Computed values

compound & space group & case & functional & remark & result \\
\hline
AlN$_2$Y & P$\bar{4}$m2, no. 115 & neutral Al on the Y site, supercell of 32 atoms & HSE06 hybrid DFT & - & calculated largest gap near E$_F$ 2.413 eV; calculated HOMO-LUMO gap 2.413 eV \\
ordered Ta$_{0.5}$Nb$_{0.5}$N & P$\bar{3}$m1, no. 164 & neutral N vacancy, 36-atom simulation cell, with respect to the elemental phases & optB88-vdW & doubtful: it includes the strain energy of another functional's geometry & defect formation enthalpy ΔH$_f$ 4.13 eV \\
Nb2CrMn & P4/mmm & neutral Cr-on-Nb antisite, 32-atom cell, from the pure elements & r2SCAN meta-GGA & - & defect formation enthalpy ΔH$_f$ 1.02 eV \\
SiTe$_3$Y & - & neutral Si on the Te site in a sheet, 40-atom simulation cell, with respect to the elemental phases & HSE06 hybrid DFT & doubtful: it includes the strain energy of another functional's geometry & defect formation enthalpy ΔH$_f$ 3.46 eV \\